r²SCAN gives Ir₅Sc₂B₄ in Fmmm an Im ε_inter at ħω = 0.5 eV of 15, an Im ε_inter at ħω = 0.75 eV of 12, an Im ε_inter at ħω = 1 eV of 25, an Im ε_inter at ħω = 1.25 eV of 21, an Im ε_inter at ħω = 1.5 eV of 19 and an Im ε_inter at ħω = 2 eV of 26.
r²SCAN gives Sn₈CoCa₄ in Pmm2 a DOS at the Fermi level (SOC included) of 0.50 per eV per atom.